DFT results

BaMoCl6 in R-3 by r²SCAN → average volume per atom 28.9 Å³/atom
ordered Sr0.5Ca0.5Sc2O4 in Amm2 by SevenNet-l3i5 (machine-learned potential) → average volume per atom 12.5 Å³/atom
ZnSc2SnO6 in R3 by MACE-MPA-0 (machine-learned potential) → bulk modulus B 143 GPa
Be8HfNb3 in Fmmm by PET-MAD-S 1.6 (machine-learned potential) → softest optical mode frequency at q = 0 (negative if unstable) -58.56 cm-1
CH3N3O2Se in P-1, at 4 GPa by rVV10 → average volume per atom 10.2 Å³/atom
C2H6Zn in P2_1/c, at 0.5 GPa by LDA → conduction-band effective mass 0.67 m₀
TaNb2ReS8 in P-6m2 by r2SCAN+D3(BJ) → calculated density 5.895 g/cc, average nearest-neighbor distance 2.446 angstrom, unit-cell parameter a 3.307 angstrom, c-axis length 24.07 angstrom, average nearest-neighbor distance at the 6-coordinate Re site 2.395 angstrom
ordered Mg2Sc3Hf0.5Zr0.5 in I4/mmm, biaxial ε_∥ = +1%, (001) plane by rev-vdW-DF2 → density of states N(E) averaged over approximately E_F ± 0.4 eV 1.119 states/eV per atom